formula  case  theory  remark  principal ¹¹B hyperfine coupling constant of smallest magnitude [MHz]  middle ¹¹B hyperfine tensor eigenvalue (ordered by magnitude) [MHz]  ¹¹B principal hyperfine component Azz (largest in magnitude) [MHz]  core spin-polarisation contribution to the ¹¹B Fermi contact term [MHz]
h-boron nitride  B–B defect pair (BN–BN), at the measured lattice, charge +1, spin 1/2, about Cs symmetry, nucleus: B with 4 B at 1.56 to 1.81 Å, part of the defect and with the most spin, mean of 2 alike  DFT-HSE06  in a test radical the isotropic part was over 25% off the all-electron value  0.87  -1.46  43.4  -18.8